First-principles data

NaGaGeO4 (I-4, #82) was studied in DD-r²SCANH, where its computed band gap equals 7.23 eV. Cs2KRbCa4Sb4 (I4mm, #107) (-1% uniaxial strain along [100]) was studied in r2SCAN meta-GGA, where its lattice constant c equals 17.31 Å, its density equals 3.432 g/cm³, its mean distance to the nearest neighbour equals 3.386 Å, its shortest distance from Ca to its first shell of neighbours equals 3.159 Å, its longest distance from Ca to its first shell of neighbours equals 3.178 Å and its mean transverse strain equals 0.238 %.